Computed values

Calculations on palmierite-type Nb2Ba3O8 (R-3m) with r2SCAN meta-GGA yield a D_calc of 5.32 g/cm³ and a cohesive energy per atom of 6.37 eV/atom.
Calculations on FeMnCsTe3 (C2221) with r²SCAN+rVV10 yield a D_calc of 5.33 g/cm³, an E_compound − E_competing phases of 70 meV/atom and a cohesive energy per atom of 3.38 eV/atom.
With r2SCAN meta-GGA, we obtain for ordered LiBa0.5Ca0.5I3 (Amm2) a D_calc of 4.54 g/cm³ and a cohesive energy per atom of 3.18 eV/atom.
With r2SCAN meta-GGA, we obtain for Co12Mn5Y2 (R-3m) a D_calc of 7.52 g/cm³, a cohesive energy per atom of 4.32 eV/atom and a density of states at the Fermi level of 0.42 per eV per atom.
Calculations on GaMgSc (F-43m) with r2SCAN meta-GGA yield a D_calc of 3.45 g/cm³, an E_compound − E_competing phases of 127 meV/atom and a cohesive energy per atom of 3.21 eV/atom.
Calculations on Ir6Ce2B3 (P-6m2) with DFT (PBE) yield a D_calc of 15.34 g/cm³, an E_compound − E_competing phases of -2 meV/atom, a cohesive energy per atom of 7.17 eV/atom and a density of states at the Fermi level of 0.69 per eV per atom.
With DFT (PBEsol), we obtain for Rh6NaGe4 (P-6m2) a D_calc of 9.33 g/cm³ and a density of states at the Fermi level of 0.60 per eV per atom.
With r2SCAN meta-GGA, we obtain for Be6As3P (C2) a D_calc of 3.59 g/cm³ and a cohesive energy per atom of 3.69 eV/atom.
Calculations on LaBSe3 (Pna21) with DFT (PBE) yield a D_calc of 5.24 g/cm³, an E_compound − E_competing phases of 35 meV/atom and a cohesive energy per atom of 4.74 eV/atom.
Calculations on CaLi4As2 (P63/mmc) with r2SCAN meta-GGA yield a D_calc of 2.86 g/cm³, an E_compound − E_competing phases of 46 meV/atom and a cohesive energy per atom of 2.97 eV/atom.
With r2SCAN meta-GGA, we obtain for KSiBO4 (R3) a D_calc of 2.77 g/cm³, an E_compound − E_competing phases of 38 meV/atom and a cohesive energy per atom of 6.00 eV/atom.
With r2SCAN meta-GGA, we obtain for Al8Fe4U (I4/mmm) a D_calc of 5.88 g/cm³, an E_compound − E_competing phases of -27 meV/atom, a cohesive energy per atom of 4.38 eV/atom and a density of states at the Fermi level of 0.53 per eV per atom. In experiments on it, the density is 5.83 g/cm³ (ThMn12 type).